Calculated properties

Calculations on Y2PdGa2 (space group C2/m) with DFT-PBEsol yield a lowest zone-center optical phonon frequency (negative if imaginary) of 71.87 cm-1.
Calculations on Cs3K2AuAs2 (space group R-3m) with PET-MAD-S 1.6 (machine-learned potential) yield a lowest zone-center optical phonon frequency (negative if imaginary) of 31.11 cm-1.
With MACE-MPA-0 (machine-learned potential), we obtain for CdCo2F6 (space group P-31m) a lowest zone-center optical phonon frequency (negative if imaginary) of 103.9 cm-1.
With PET-OMAD-S (machine-learned potential), we obtain for Ti3V2C5 (space group C2/m) a lowest zone-center optical phonon frequency (negative if imaginary) of 229.0 cm-1.
Calculations on Hf2Ni2GaBi (space group I-42d) with DFT-PBEsol yield a lowest zone-center optical phonon frequency (negative if imaginary) of 76.77 cm-1.
With PET-OMat-S (machine-learned potential), we obtain for Hf2CoNi6 (space group C2/m) a lowest zone-center optical phonon frequency (negative if imaginary) of 89.20 cm-1.
Calculations on HfCuGeSi (space group P4/nmm) with DFT-PBEsol yield a lowest zone-center optical phonon frequency (negative if imaginary) of 100.5 cm-1.
Calculations on BaCoO3 (space group Cmcm) with DFT-PBEsol (remark: doubtful) yield a lowest zone-center optical phonon frequency (negative if imaginary) of -266.4 cm-1.
With MACE-MPA-0 (machine-learned potential), we obtain for SnGeTe3 (space group Ima2) (remark: doubtful: it relaxed to a cell whose proportions differ from the given one's by over 8%) a lowest zone-center optical phonon frequency (negative if imaginary) of -26.32 cm-1.
Calculations on La6Te3SeS2 (space group C2/m) with DFT-PBEsol yield a lowest zone-center optical phonon frequency (negative if imaginary) of 64.48 cm-1.
Calculations on NaAg2TlSe2 (space group P-3m1) with SevenNet-0 (machine-learned potential) yield a lowest zone-center optical phonon frequency (negative if imaginary) of 22.51 cm-1.
Calculations on Rh5NiAl4 (space group P4/mmm) with MACE-MPA-0 (machine-learned potential) yield a lowest zone-center optical phonon frequency (negative if imaginary) of 73.94 cm-1.
With DFT-PBEsol, we obtain for CaBiO2I (space group Cmcm) a lowest zone-center optical phonon frequency (negative if imaginary) of 53.18 cm-1.
Calculations on Sc4FeZn3 (space group P4/mmm) with DFT-PBEsol yield a lowest zone-center optical phonon frequency (negative if imaginary) of 74.97 cm-1.
Calculations on CaOCl (space group C2/m) with MACE-MPA-0+D3(BJ) (machine-learned potential) yield a lowest zone-center optical phonon frequency (negative if imaginary) of 105.9 cm-1.
Calculations on Sn3Se4 (space group R-3m) with rVV10 yield a lowest zone-center optical phonon frequency (negative if imaginary) of 17.51 cm-1.